{"compound": "Al5BN6", "space_group": "R3", "system": "ε_biax = -0.5% in the (0001) plane", "method": "PBE0@PBE", "calculated Eg^dir [eV]": 6.536}
{"compound": "CuRuRhNi", "space_group": "F-43m", "method": "GGA-PBE", "electronic density of states near the Fermi level (within about 0.2 eV) [states/eV per atom]": 1.077, "average Fermi velocity [10⁵ m/s]": 1.818}
{"compound": "TiTaS4", "space_group": "P-6m2", "method": "rSCAN", "electronic density of states near the Fermi level (within about 0.2 eV) [states/eV per atom]": 0.430}
{"compound": "CdHgCl4", "system": "2D form", "method": "GGA-PBE", "electron affinity χ [eV]": 5.05}